First-principles data

* c-BN, substitutional C impurity at the B site adjacent to a substitutional C impurity at the B site, charge 0, C2v symmetry, atom: one of the defect's two C, with 3 N and 1 C as neighbours: r²SCAN on-site force constant (stiffest axis, with all other atoms held) 49.0 eV/Å², on-site force constant (middle axis, with all other atoms held) 48.0 eV/Å², on-site force constant (softest axis, with all other atoms held) 28.9 eV/Å²
* ferroelectric orthorhombic HfO₂, H interstitial adjacent to a substitutional Ti impurity at the Hf site, charge +1, C1 symmetry, atom: the defect's H, with 1 O, 1 Ti and 1 Hf as neighbours: r²SCAN on-site force constant (stiffest axis, with all other atoms held) 42.2 eV/Å², on-site force constant (middle axis, with all other atoms held) 3.41 eV/Å², on-site force constant (softest axis, with all other atoms held) 2.51 eV/Å², harmonic zero-point energy with H less that with D 91 meV
* HfZrO₄ [Pc], substitutional Ti impurity at the Hf site adjacent to a substitutional C impurity at the O site, polar orthorhombic phase, Hf and Zr in alternate (001) planes, charge -2, at a 4-fold site of O, C1 symmetry, atom: the defect's C, with 1 Ti, 2 Zr, 1 Hf and 4 O as neighbours: r²SCAN on-site force constant (stiffest axis, with all other atoms held) 28.7 eV/Å², on-site force constant (middle axis, with all other atoms held) 18.0 eV/Å², on-site force constant (softest axis, with all other atoms held) 15.1 eV/Å²
* cubic diamond (C), H interstitial adjacent to a native C interstitial, charge 0, Cs symmetry, atom: the defect's H, with 1 C as neighbours: r²SCAN on-site force constant (stiffest axis, with all other atoms held) 50.2 eV/Å², on-site force constant (middle axis, with all other atoms held) 11.7 eV/Å², on-site force constant (softest axis, with all other atoms held) 10.6 eV/Å², harmonic zero-point energy with H less that with D 127 meV